{"compound": "24R-SiC", "space_group": "R3m", "system": "+2.4% (10-10) biaxial strain", "method": "MEAM (force field)", "energy relative to the unstrained structure [meV atom⁻¹]": 16.99, "half-trace of the in-plane stress tensor (compression negative) [GPa]": 10.66}
{"compound": "ordered Ta0.2Nb0.8N", "space_group": "P-6m2", "system": "[11-20] axis strained uniaxially by +1%", "method": "PBEsol", "energy relative to the unstrained structure [meV atom⁻¹]": 1.583, "applied uniaxial stress (σ > 0 for tension) [GPa]": 5.027}
{"compound": "hexagonal CsMgCl3", "space_group": "P63/mmc", "system": "-1.2% (0001) biaxial strain", "method": "PBE", "energy relative to the unstrained structure [meV atom⁻¹]": 1.146, "half-trace of the in-plane stress tensor (compression negative) [GPa]": -0.391}
{"compound": "zinc-blende ZnS", "space_group": "F-43m", "system": "+1% uniaxial strain along [110]", "method": "PBE", "energy relative to the unstrained structure [meV atom⁻¹]": 0.499, "applied uniaxial stress (σ > 0 for tension) [GPa]": 0.893}
{"compound": "Ti2CN", "space_group": "R-3m", "system": "+3% biaxial strain in the (0001) plane, other dimensions held", "method": "GFN1-xTB (tight binding)", "energy relative to the unstrained structure [meV atom⁻¹]": 29.98, "half-trace of the in-plane stress tensor (compression negative) [GPa]": 15.25}
{"compound": "Ta4Ru2C3N3", "space_group": "P-62m", "system": "+1.5% (10-10) biaxial strain", "method": "PBE", "energy relative to the unstrained structure [meV atom⁻¹]": 9.926, "half-trace of the in-plane stress tensor (compression negative) [GPa]": 9.352}
{"compound": "HfSnS2Se2", "space_group": "Cm", "system": "+2.4% (001) biaxial strain", "method": "PBEsol", "energy relative to the unstrained structure [meV atom⁻¹]": 6.314, "half-trace of the in-plane stress tensor (compression negative) [GPa]": 1.761}
{"compound": "HfSSe", "space_group": "P3m1", "system": "[1-100] axis strained uniaxially by -0.75%", "method": "PBE+D3(BJ)", "energy relative to the unstrained structure [meV atom⁻¹]": 0.541, "applied uniaxial stress (σ > 0 for tension) [GPa]": -0.950}
{"compound": "Sr2HfTiO6", "space_group": "Amm2", "system": "+1.5% (100) biaxial strain", "method": "r2SCAN", "energy relative to the unstrained structure [meV atom⁻¹]": 4.787, "half-trace of the in-plane stress tensor (compression negative) [GPa]": 3.731}
{"compound": "AuInSn3", "space_group": "Cc", "system": "+1% (100) biaxial strain", "method": "PBE", "remark": "doubtful", "energy relative to the unstrained structure [meV atom⁻¹]": 0.593}
{"compound": "AgInW2O8", "space_group": "P2/c", "system": "-2.4% (001) biaxial strain, out-of-plane dimension fixed", "method": "MACE-MPA-0 (machine-learned potential)", "energy relative to the unstrained structure [meV atom⁻¹]": 9.258, "half-trace of the in-plane stress tensor (compression negative) [GPa]": -5.057}
{"compound": "antipolar orthorhombic HfO2", "system": "-1.6% (001) biaxial strain", "method": "CHGNet 0.3.0 (machine-learned potential)", "energy relative to the unstrained structure [meV atom⁻¹]": 6.771, "half-trace of the in-plane stress tensor (compression negative) [GPa]": -5.743}
{"compound": "L12 TiPt3", "space_group": "Pm-3m", "system": "+2.4% biaxial strain in the (001) plane, other dimensions held", "method": "MEAM (force field)", "energy relative to the unstrained structure [meV atom⁻¹]": 27.52, "half-trace of the in-plane stress tensor (compression negative) [GPa]": 11.22}
{"compound": "β-cristobalite SiO2", "space_group": "Fd-3m", "system": "+0.5% (111) biaxial strain", "method": "PET-OMAD-S+D3(BJ) (machine-learned potential)", "energy relative to the unstrained structure [meV atom⁻¹]": 0.729, "half-trace of the in-plane stress tensor (compression negative) [GPa]": 1.362}
{"compound": "PdNi6In5", "space_group": "Imm2", "system": "+2% (001) biaxial strain", "method": "SevenNet-l3i5 (machine-learned potential)", "energy relative to the unstrained structure [meV atom⁻¹]": 6.204, "half-trace of the in-plane stress tensor (compression negative) [GPa]": 2.875}
{"compound": "ordered PbS0.25Se0.75", "space_group": "R-3m", "system": "[11-20] axis strained uniaxially by -1%", "method": "SevenNet-0 (machine-learned potential)", "energy relative to the unstrained structure [meV atom⁻¹]": 0.348, "applied uniaxial stress (σ > 0 for tension) [GPa]": -0.377}
{"compound": "ordered Hg0.5Zn0.5Te", "space_group": "R3m", "system": "shear strain of +1.5% between the [1-100] and [0001] directions", "method": "rev-vdW-DF2", "energy relative to the unstrained structure [meV atom⁻¹]": 0.227, "shearing stress (τ) [GPa]": 0.179}
{"compound": "tetragonal SrTiO3", "system": "-1.2% (001) biaxial strain", "method": "rigid-ion Morse (force field)", "remark": "doubtful", "energy relative to the unstrained structure [meV atom⁻¹]": 2.886, "half-trace of the in-plane stress tensor (compression negative) [GPa]": -3.262}
{"compound": "B2NP", "space_group": "P3m1", "system": "+2% (11-20) biaxial strain, out-of-plane dimension fixed", "method": "PET-MAD-S 1.6 (machine-learned potential)", "energy relative to the unstrained structure [meV atom⁻¹]": 12.14, "half-trace of the in-plane stress tensor (compression negative) [GPa]": 10.71}
{"compound": "NiCu", "space_group": "I41/amd", "system": "+2.25% (001) biaxial strain, out-of-plane dimension fixed", "method": "EAM (force field)", "energy relative to the unstrained structure [meV atom⁻¹]": 11.36, "half-trace of the in-plane stress tensor (compression negative) [GPa]": 6.536}
{"compound": "Co2PtPdSi2", "space_group": "P-4m2", "system": "uniaxially strained by +4.5% along [001], zero transverse strain", "method": "PET-OMAD-S (machine-learned potential)", "energy relative to the unstrained structure [meV atom⁻¹]": 25.18, "applied uniaxial stress (σ > 0 for tension) [GPa]": 12.64}
{"compound": "PtCu4Al2", "space_group": "R3m", "system": "[0001] axis strained uniaxially by -1.6%", "method": "EAM (force field)", "energy relative to the unstrained structure [meV atom⁻¹]": 1.556, "applied uniaxial stress (σ > 0 for tension) [GPa]": -2.350}
{"compound": "SrCu2Ga", "space_group": "R-3m", "system": "uniaxially strained by +1% along [0001], zero transverse strain", "method": "PET-MAD-S 1.6 (machine-learned potential)", "energy relative to the unstrained structure [meV atom⁻¹]": 0.432, "applied uniaxial stress (σ > 0 for tension) [GPa]": 0.600}
{"compound": "Ba4Zr3SnO12", "space_group": "P4/mmm", "system": "+1% biaxial strain in the (001) plane", "method": "PBEsol", "energy relative to the unstrained structure [meV atom⁻¹]": 3.037, "half-trace of the in-plane stress tensor (compression negative) [GPa]": 3.316}